Simulation summary

r2SCAN+rVV10 run on freestanding ZrO₂ membrane with (111) faces and 5 cation layers, derived from the monoclinic P21/c polymorph, both in-plane lattice parameters strained by -1.5%, bare faces (remark: not checked against measurements) finished: average Bader charge on the cations of cation plane 1, counting inwards from the surface (mean of the two sides) = 2.63 e, average Bader charge on the cations of cation plane 2, counting inwards from the surface (mean of the two sides) = 2.67 e, average Bader charge on the cations of cation plane 3, counting inwards from the surface (mean of the two sides) = 2.67 e
DFT-r2SCAN run on one F atom replacing one O atom in a-In₂O₃, O site with original O–In bond lengths of 2.12, 2.15, 2.17 and 2.47 Å, EF at the CBM, referenced to ½F₂ and ½O₂ (remark: a learned potential made the glass; not checked against measurements; one site in one model) finished: formation energy in charge state +1 = -1.73 eV
r2SCAN+rVV10 run on the coincidence interface of NiAl(110) with two sheets of graphene, matched at 9:20 surface cells, rotated by 30°, graphene strained by 0.8% and -1.2% (remark: the same calculation in r2SCAN missed its lab check; an idealized interface) finished: interfacial adhesion energy = 0.39 J m⁻²
DD-PBE0 on HSE06 geometries run on baddeleyite-type hafnium dioxide, Ruᵢ, charge +2, spin 1, about Ci symmetry, nucleus: Hf with 7 O at 2.03 to 2.23 Å, 3.8 Å from the atom with the most spin, mean of 2 alike (remark: the ground state is unsure) finished: Voronoi spin population of the atom = 0.004 electrons
scalar-relativistic MP2 run on single gas-phase pair of neutral Cl and Co atoms, lowest-lying state found, measured from the free-atom dissociation limit (remark: not checked against measurements) finished: interatomic potential energy U(r) at r = 1.8 Å = -3.040 eV
transition-state theory on r2SCAN+rVV10 run on 2×1 reconstruction of the Si₀.₅Ge₀.₅ (100) surface terminated with one chlorine per dimerized atom, reaction SiH2Cl2 → SiH2Cl* + Cl* (opening one of the surface's Si-Ge bonds), lateral cell area 1.22 nm², under 10 Pa of gas (remark: this method missed its lab check on sticking probabilities; a lower path may exist; one random arrangement of the alloy; with estimated vibrations) finished: log10(A / s⁻¹) for the reaction from the adsorbed state at 250 °C = 11.4, log10(k/s⁻¹) from the adsorbed state at 250 °C = -11.4
CCSD(T)//ωB97X-D3(BJ) run on the gas-phase dissociative ionization e⁻ + NiMe2 → NiMe + CH3⁺ + 2 e⁻ (remark: not checked against measurements; a ground state's spin is unsure) finished: thermodynamic energy threshold E_thr at 0 K = 11.63 eV
DD-PBE0 run on interstitial O₂ in amorphous Ga-Zn-O (Ga:Zn = 1:5), at a site beside a void where it rests at charge 0 as a triplet O2 molecule, with O bonded to Zn at 2.44 Å, and O bonded to Zn at 2.40 Å, Fermi level at the conduction band minimum, against O2 gas (remark: a learned potential made the glass; not checked against measurements, and a related check on crystals missed; without dispersion; one site in one model) finished: formation energy in charge state 0 = 1.28 eV, formation energy in charge state -1 = -0.23 eV, formation energy in charge state -2 = -1.61 eV
DFT-r2SCAN run on trivalent Si center back-bonded to two Si atoms and one O atom near the Si(001)/SiO₂ interface, 1.2 Å into the Si from interface 1, total charge 0, reaction: Si• + H2O → Si-OH + H (remark: one path at one site in one model; the released atom ends up bonded, not free; an end point may not be fully relaxed; more than one step, with one saddle converged; the path dips below its start; only H's modes are counted; not checked against measurements) finished: ΔE_ZPE‡ (forward, H) = -0.226 eV, zero-point energy contribution to the forward reaction barrier for deuterium = -0.160 eV, zero-point contribution to the barrier of the back reaction with hydrogen = -0.099 eV, zero-point contribution to the barrier of the back reaction with deuterium = -0.070 eV, zero-point energy correction to the reaction energy, with hydrogen = -0.127 eV, ZPE correction to the reaction energy (D) = -0.090 eV
detailed balance with unit sticking on RPBE//rev-vdW-DF2 run on Ir(EtCp)(chd) adsorbed on Ir(211), chd: 1,3-cyclohexadiene (remark: the same calculation in rev-vdW-DF2 missed its lab check on binding energies) finished: base-10 logarithm of the desorption rate constant in s⁻¹ at 200 °C = -1.3, base-10 logarithm of the desorption rate constant in s⁻¹ at 300 °C = 2.3, base-10 logarithm of the desorption rate constant in s⁻¹ at 400 °C = 4.8
DFT-r2SCAN run on Sb segregant at the coincidence interface between Cu(111) and β-Si₃N₄(0001), substitution at the most open Cu site, coverage one solute per 0.50 nm², 9 and 1 surface cells matched, relative rotation 0°, Si₃N₄ strained -0.3% and -0.3% (remark: not checked against measurements; an idealized interface, with no sites tried inside the Si3N4) finished: segregation energy ΔE_seg from a bulk Cu substitutional site (negative if bound) = -0.62 eV
transition-state theory on r2SCAN+rVV10 run on a-SiO₂ slab with 4.1 surface OH per nm², reaction O-H* + MoOF4 → O-MoOF3* + HF at a full inhibitor layer of (dimethylamino)trimethylsilane (bound by SiMe3(NMe2) + H* → SiC3H9* + C2H7N; 2.8 per nm²), less one molecule per cell,, lateral cell area 1.45 nm², under 10 Pa of gas (remark: not checked against measurements; one patch of a glass that a learned potential made; the slab has a lower form; with estimated vibrations) finished: log10 k in s⁻¹ for the product desorption step at 400 °C = 9.8, log10 of the reaction probability per impingement at T = 400 °C = -5.3
r2SCAN+rVV10 run on short-circuited NiSi₂(001)/ZrO₂(001)/NiSi₂(001) capacitor with a ferroelectric Pca2_1 film and Si-terminated electrodes, idealized single-domain stack with sharp interfaces, film of 8 cation planes, its in-plane lattice imposed on NiSi₂ (CaF2 prototype), polarization taken as the change from cubic fluorite (remark: not checked against measurements) finished: lower principal value of the electrode's lattice-mismatch strain when fitted to the film (positive if stretched) = -5.8 %, electrode ε1 (higher principal value, matched to film, tensile +) = -1.9 %
PBEsol on r2SCAN geometries run on carborundum (F4̄3m), Si-site V at the (111) ESF, charge state +1 (remark: not checked against measurements) finished: dopant segregation energy at the site closest to the fault plane, taken from the side of the polar fault with the lower dopant energy, negative values meaning segregation is favored = 0.204 eV, dopant segregation energy at the most favorable site near the fault, taken from the side of the polar fault with the lower dopant energy, negative values meaning segregation is favored = 0.078 eV
DFT-HSE06 run on O vacancy near the amorphous SiO₂/amorphous InGaZnO₄ interface (model 2), 5.4 Å into the amorphous SiO2 from interface 1, total charge 0, reaction: Si-Si + H2S → Si-SH + H-Si (remark: one path at one site in one model; an end point may not be fully relaxed; not checked against measurements) finished: Ea,fwd = 2.17 eV, reverse activation energy = 1.79 eV, reaction energy (negative = exothermic) = 0.37 eV
RPBE on r2SCAN+rVV10 geometries run on Pt(111)/wz-Al₀.₆₇Sc₀.₃₃N(0001)/Pt(111) heterostructure under short-circuit conditions, 8 cation planes thick, ordered alloy with zigzag chains of the rarer cation, fcc Pt strained to fit the film, abrupt single-domain model, with Mg in place of all the outermost cations at its top interface, polarized away from the top interface (remark: not checked against measurements) finished: E⊥ in the film (normal to the film plane, negative if opposing P) = 0.0 MV/cm
RPBE-D3//r2SCAN+rVV10 run on nitrogen adatom on hydrogen-terminated silicon (100)-(2×1) with one hydrogen atom on each dimer atom, adsorbate loading of 0.85 per nm² (remark: not checked against measurements; the gap nearly closes, so it's sensitive to the cell and method; a bond of the surface opens) finished: energy of adsorption, negative when adsorption is favorable = -4.60 eV, ΔE_ads relative to ½ N₂(g) = 0.46 eV
DFT-r2SCAN run on a-In-Ga-O (cation ratio In:Ga = 3:1), O atom (bonded to 3 In; to 4 In without the defect; 3.28 Å from the defect) at an O vacancy (charge +2; the missing O was bonded to 4 In; nearest metals In at 2.0 Å, In at 2.2 Å, In at 2.3 Å, In at 3.0 Å and Ga at 3.2 Å) (remark: such values missed their lab check; a learned potential made the glass) finished: ¹⁷O quadrupolar coupling constant C_Q = 4.13 MHz, quadrupolar asymmetry parameter ηQ = 0.23
rev-vdW-DF2 run on reaction Rh(EtCp)(cod)* → Rh(cyclo[CH2CH2CHCHCH2CHCHCH])(EtCp)* + H* on Rh(211), cod: 1,5-cyclooctadiene (remark: the barrier may be far too high, as the path may not begin at the reactant's lowest pose) finished: dTS(C-H), breaking bond = 1.56 Å, rigid-slab imaginary frequency at the first-order saddle point, given as a positive number = 617 1/cm, net atomic Bader charges summed over the adsorbate in the transition state = -0.32 e, zero-point energy correction to the forward activation energy = -0.27 eV
HSE06 on r2SCAN+rVV10 geometries run on tetragonal P42/nmc phase of Hf₀.₅Zr₀.₅O₂ with La (12.5% of cation sites) and Ge (6.25% of cation sites), charge-balanced by vacancies on 3.12% of the O sublattice, zero stress, one Hf₁₃Zr₁₃La₄Ge₂O₆₂ special quasirandom structure (SQS) (remark: not checked against measurements; the tetragonal cell is distorted, and is tetragonal only on average) finished: highest occupied level relative to that of the polar Pca2_1 phase, aligned at the anions = 0.00 eV, ΔE_CBM vs polar Pca21 phase (anion alignment) = 0.11 eV
HSE06 ΔSCF on r2SCAN geometries run on a-InGaZnO (In:Ga:Zn = 1:3:6), O atom (neighbours Ga at 1.87 Å (which has 4 O), Zn at 2.07 Å (4 O), Zn at 2.07 Å (4 O), In at 2.24 Å (5 O)), quenched sample no. 3, free of defects (remark: not checked against measurements; a learned potential made the glass) finished: O 1s core-level shift (CLS) from the mean O binding energy in the pristine film = 0.13 eV
DFT-r2SCAN run on Ir3Sn7 (Im-3m), r2SCAN structure finished: average carrier speed at the Fermi level = 3.80 ×10⁵ m/s
DFT (LDA) run on Mg-Nb co-doped wurtzite GaN with 4.17% Mg and 2.08% Nb on the cation sites, stress-free, one Ga₄₅Mg₂NbN₄₈ SQS, homogeneous ferroelectric reversal along the path through the layered-hexagonal nonpolar reference (remark: the same calculation in r2SCAN+rVV10 missed its lab check; real films switch at far lower fields) finished: intrinsic coercive field from the maximum slope of the switching path, forward = 36.9 MV/cm, intrinsic Ec from the steepest slope of the path (backward) = 37.0 MV/cm
DFT-r2SCAN run on aluminium (Fm3̄m), tensile loading in the [211] direction, uniaxial stress state (remark: past the first instability in r2SCAN) finished: E_strain at tensile strain ε = 15% = 84.3 meV/atom, E_strain at tensile strain ε = 17.5% = 105.9 meV/atom, E_strain at tensile strain ε = 20% = 127.4 meV/atom, E_strain at tensile strain ε = 22.5% = 148.2 meV/atom
DFT-r2SCAN run on InGaZnO₄ quenched into the amorphous state at 3 K ps⁻¹, In atom (bonded to 6 O; 3.93 Å from the defect) at interstitial H (charge +1; as a hydroxyl; nearest metals Ga at 2.3 Å, Ga at 2.4 Å, In at 2.6 Å, Ga at 3.0 Å and Ga at 3.0 Å) (remark: not checked against measurements; a learned potential made the glass; without the cell's charged background, about 0.2 eV higher per unit of positive charge; with the core hole its sign may differ) finished: In 1s BE shift (initial state only) vs. mean In BE of the defect-free film = 0.11 eV, In 1s BE shift (initial state only, same atom, defective minus pristine) = 0.12 eV
DFT-r2SCAN run on Al_Hf in a stack of (010)-oriented m-HfO₂ between (111)-oriented Pt electrodes, site in the monoclinic-phase HfO₂ film with 7 O bonds, 3.1 Å from the electrode's outermost plane at interface 1, 9.4×10¹³ cm⁻² (remark: one site in one model; the defect moves or rebonds away from this site; only its sign was checked against measurements) finished: Δφbn (positive if EWF rises) = 0.10 eV
ωB97X-D3(BJ) run on gaseous S2Cl2⁺, doublet, cation of: disulfur dichloride finished: per-atom Cl Hirshfeld charge = 0.17 e, per-atom S Hirshfeld charge = 0.33 e, Hirshfeld spin population on each Cl atom = 0.08, Hirshfeld spin population on each S atom = 0.42
HSE06 on r2SCAN geometries run on a-InGaZnO (In:Ga:Zn = 1:1:2), O atom (bonded to 2 In and 2 Zn; 3.11 Å from the defect) at interstitial H (charge +1; as a hydroxyl; nearest metals Zn at 2.5 Å, Zn at 2.6 Å, In at 2.8 Å, Zn at 2.8 Å and Zn at 2.9 Å) (remark: such values missed their lab check; a learned potential made the glass) finished: ¹⁷O quadrupolar coupling constant C_Q = -2.46 MHz
r2SCAN+rVV10//rev-vdW-DF2 run on the reaction CHNH* → CNH* + H* on Si-terminated PtSi(011) (axes b < a < c) (remark: the same calculation in rev-vdW-DF2 missed its lab check) finished: energy barrier for the surface reaction from the adsorbed initial state = 1.61 eV
r2SCAN+rVV10 on rev-vdW-DF2 geometries run on bare W(110) surface, ordered monolayer of the alkyne C14H26 (R-C≡CH → RCC* + ½ H2, R = dodecyl) (remark: this kind of calculation missed its lab check) finished: packing density with the lowest energy per molecule among 3.54, 4.04 and 4.72 = 3.54 molecules/nm²
DFT-r2SCAN run on a-Ga-Zn-O (cation ratio Ga:Zn = 1:2), O atom (bonded to 2 Ga and 1 Zn; to 3 Ga without the defect; 2.84 Å from the defect) at an O vacancy holding one H (charge -1; as H on metal; the missing O was bonded to 2 Ga and 2 Zn; nearest metals Ga at 1.8 Å, Zn at 2.6 Å, Zn at 2.8 Å, Zn at 3.3 Å and Zn at 3.4 Å) (remark: such values missed their lab check; a learned potential made the glass; metals trap two of the electrons, and in HSE06 such forms are almost never as stable as charge +1; includes a lasting rearrangement of the glass) finished: ¹⁷O quadrupolar coupling constant C_Q = 5.02 MHz, quadrupolar asymmetry parameter ηQ = 0.56
PBE0-D3(BJ) on r2SCAN+rVV10 geometries run on non-crystalline Zr₂Al₂O₇, reaction Al-O + NH3 → Al-NH2 + H-O of one molecule with one Al-O bond, at a 1.78 Å scissile bond chosen as representative, where the attacked aluminum has 5 O ligands and the leaving oxygen binds 2 Al and 1 Zr at 95° and 136° to the bond (remark: the same calculation in r2SCAN+rVV10 missed its lab check on reaction energies; a learned potential made the glass; other bonds change too; the search is unsure in glasses with a metal; the attacked bond doesn't fully break; includes a lasting rearrangement of the glass) finished: product-state energy with the free molecule plus empty glass as the zero of energy (negative = more stable) = 1.11 eV